Computed values

When the initial uptake of bis(cyclopentadienyl)dimethylhafnium after the inhibitor (dimethylamino)trimethylsilane (100 Pa; a layer with a one-molecule gap in each cell wherever it stays) on clean (110) surface of tungsten in comparison with amorphous SiO2 bearing 4.1 OH per square nanometer (precursor gas at 10 Pa) is calculated with transition-state theory on optB88-vdW//r2SCAN+rVV10 (no better than guessing on published processes) (remark: r2SCAN+rVV10 missed its lab check on sticking probabilities; first steps on ideal surfaces, not a film's selectivity; one patch of a glass that a learned potential made; the slab has a lower form; this approach missed its lab check on selectivity; uptake on SiO2 is rough; uptake on W(110) may be too high), the log10 of the uptake selectivity for W(110) over SiO2 (ratio of rates) at 150 °C is 7.5.

We ran TASK on r2SCAN geometries on β-Ga2O3 (C2/m) with Hf on 1.67% of the Ga sites (6.3×10²⁰ cm⁻³) (periodic array of neutral dopants, site beside 6 O, at the undoped r2SCAN lattice, no spin-orbit coupling) (remark: not checked against measurements) and found that its average energy of the resonant Hf d level in the conduction band (VBM = 0) is 6.65 eV, its lowest energy of the hafnium d level in the conduction band, referenced to the top of the valence band is 6.29 eV, its E_top − E_VBM for the Hf d level in the conduction band is 6.87 eV, its degree of filling of the Hf d-derived band lying in the conduction band is 0.0 % and its fraction of the conduction-band Hf d level localized on Hf is 52 %.